Computed values

[LDA] zinc-blende AlAs, under an applied pressure of 4 GPa: average electron effective mass = 0.30 mₑ [experiment: AlAs (zincblende, F-43m) at ambient pressure: electron mass 0.35 m_e (300 K)]
[LDA] ZnSiN2 in R3m: average electron effective mass = 0.24 mₑ